Computed values

1. gaseous PhCOOH⁻, doublet, anion of: benzoic acid: ωB97X-D3(BJ) longest C-H bond 1.098 Å
2. gas-phase dissociative ionization e⁻ + IrCp(thf) → IrCp + THF⁺ + 2 e⁻, thf: tetrahydrofuran: B2GP-PLYP-D3(BJ)//ωB97X-D3(BJ) (remark: not checked against measurements; a ground state's spin is unsure) thermodynamic threshold energy at 0 K 10.63 eV
3. gaseous WF5(OEt): PBE0-D3(BJ) shortest centre–ligand W–F bond length 1.843 Å, max. W-F bond length (central atom to ligand) 1.857 Å, central-atom-to-ligand W-O distance 1.807 Å, central W atomic charge from intrinsic atomic orbitals 2.38 e, q_Bader(W), central atom 3.49 e
4. c-diindium trioxide, carbon dopant on an oxygen site next to an oxygen monovacancy, charge 0, C1 symmetry, local vibrational mode: the only one found about its light atoms: PBEsol at r2SCAN's lattice (remark: its lab check passed, but had no case like this; the defect has a further local mode, which wasn't calculated) harmonic wavenumber ν̃ 720 1/cm
5. SiO2 on Si(001), O atom (bonded to 2 Si at 1.63 Å with an angle of 128°; 3.4 Å from the defect's centre; 4.7 Å into the amorphous SiO2 from the interface) at a Si dangling bond (backed by three O) (charge 0; spin moment 1 μB; 3.1 Å into the amorphous SiO2 from the interface) in a stack: PBEsol ΔSCF on HSE06 geometries (remark: atoms' shifts narrowly missed their lab check; one small model of the interface; the mean of any spin-split line) O 1s core-level shift with respect to the mean binding energy in the interior of a-SiO2 without the defect -0.02 eV
6. NbSi2 (P6222), free-standing 0.22 nm thick (0001) film, 1 atomic layer: PBEsol on rescaled r2SCAN geometries (remark: not checked against measurements) energy per atom relative to the bulk crystal at 0 K 2.090 eV/atom, excess energy normalized by the nominal surface area at 0 K 2.53 J m⁻²
7. pristine (110) facet of W, ordered monolayer of the phosphonic acid C6H7O3P (R-PO(OH)2 → RPO3* + H2, R = phenyl), 4.04 molecules per square nanometre, with 2 in the computational cell: optB88-vdW on rev-vdW-DF2 geometries (remark: not checked against measurements) reaction energy per molecule relative to the uncoated surface and gas-phase molecules (negative = favorable) -4.00 eV
8. the gas-phase dissociative electron attachment e⁻ + MeNHNH2 → NHMe + NH2⁻, parent molecule: methylhydrazine: ωB97M-V//ωB97X-D3(BJ) (remark: not checked against measurements) thermodynamic threshold energy at 0 K 2.04 eV